DFT results

Task: estimate the vdW-DF2 result for ClF3 adsorbed on bare Mo(110) (coverage 0.89 per nm², reacted: split into Cl (on Mo) and 3 × F (on Mo), 3 Cl-F bonds opened).
Answer: closest bonding distance of adsorbate Cl to surface Mo 2.58 Å